Computed values

tetragonal NbAl₃ (niobium trialuminide) in I4/mmm, D022 structure, in tension along [100], other stresses relaxed; r2SCAN meta-GGA (remark: past the first instability in r2SCAN); lowest vibrational frequency of a small supercell strained 15% in tension (rigid translations removed, imaginary shown as negative) -1.29 THz
Co in P63/mmc, in tension along [10-10], other stresses relaxed; DFT (PBEsol); lowest vibrational frequency of a small supercell strained 10% in tension (rigid translations removed, imaginary shown as negative) 3.06 THz
RuSi in Pm-3m, under a constant hydrostatic pressure of 8 GPa, in shear on (110) along [001], other stresses relaxed, stress and strain counted from the hydrostatic state; r2SCAN meta-GGA (remark: past the first instability in r2SCAN); lowest phonon frequency at 14% shear strain (small-supercell wavevectors, translational modes excluded, negative if imaginary) -1.80 THz; lowest phonon frequency at 24.5% shear strain (small-supercell wavevectors, translational modes excluded, negative if imaginary) -4.62 THz
tetragonal TaAl₃ (tantalum trialuminide) in I4/mmm, D022 structure, in tension along [101], other stresses relaxed; r2SCAN meta-GGA; lowest vibrational frequency of a small supercell strained 12.5% in tension (rigid translations removed, imaginary shown as negative) 1.11 THz